DFT results

* Zn2As2O7 (Fdd2): Slack's formula on r²SCAN's elastic constants κL (Slack, 300 K) 2.1 W/m-K